DFT results

Crystal, Symmetry, Theory, "ωLO,max [1/cm]"
Na3SbO4, P2/c, r²SCAN, 682
marcasite LiO2, -, r2SCAN and HSE06, 577
Lu3Y13O24, #1, r²SCAN, 620
Mg2Ga2SeS4, #164, r2SCAN and r2SCAN+rVV10, 463